Calculated properties

1. initially bare TiN(100), then modified (N replaced by 2 O: 11.2 per nm²), recoil ejection of TiO from the surface, kick along the outward normal to the group TiO as a whole with ligands that it shared with its neighbours, which has 4 Ti-O and 2 O-Ti bonds to the surface and whose Ti lies 0.44 Å below the highest atom, 0.71 nm² cell at 0 K, one trajectory after a recoil of 11.08 eV: r2SCAN molecular dynamics kinetic energy of the TiO along the normal (at 111.62 fs) 0.76 eV, kinetic energy of the TiO along the normal (at 148.1 fs) 0.52 eV, kinetic energy of the TiO along the normal (at 190.21 fs) 0.41 eV